DFT results

| crystal | space group | case | method | remark | result |
|---|---|---|---|---|---|
| Ir (iridium) | Fm-3m, #225 | Zn_Ir at the (111) intrinsic stacking fault | r2SCAN meta-GGA | this method missed its lab check | change in the fault energy per 1% of sites (estimated for a dilute random solution) -20.1 mJ/m² |
| stepped 4H-SiC(0001) surface with bilayer steps, H-terminated except at the reaction site | - | reaction SiH3CH3(g) → SiH2CH3* + H* (dissociative adsorption; SiH2CH3 goes to the C atom and H to the Si atom) at an atom of a step's edge and a top atom bonded to it (bare C and bare Si), 2.62 nm² slab cell | rev-vdW-DF2//r2SCAN+rVV10 | r2SCAN+rVV10 missed its lab check on barriers | activation barrier (from the adsorbed state) 0.27 eV; transition-state energy (relative to the separated reactants) -0.33 eV; reverse barrier 2.15 eV |